{"compound": "C12H8O4Pb", "space_group": "C2/c, no. 15", "method": "r2SCAN+rVV10 shifted to the HSE06 gap", "n (E ∥ c, λ = 589 nm)": 1.77, "refractive index at 589 nm for light polarized along b": 2.12, "RI (589 nm, ⊥ bc plane)": 2.73}
{"compound": "HfRuPtGa", "space_group": "I-4m2, no. 119", "system": "Mössbauer signal from 99Ru nuclei", "method": "r2SCAN", "δ(Ru) relative to metallic Ru [mm/s]": -0.45, "Mössbauer quadrupole coupling of ruthenium [mm/s]": 0.26, "Ru-site V_zz [×10²¹ V/m²]": 3.37, "asymmetry parameter of the electric field gradient at Ru": 0.00}